DFT results

- V3Ti4 [R-3m]: r2SCAN signed spin polarisation of the current (majority +, minority −) 0.00 %, lowest plasma frequency ωp along any direction 2.40 eV, maximum directional plasma frequency ωp,max 2.83 eV, ρλ 17.2 10⁻¹⁶ Ω m², ρ × λ (best axis) 15.2 10⁻¹⁶ Ω m², resistivity times electron mean free path along the axis where the product is largest 23.3 10⁻¹⁶ Ω m²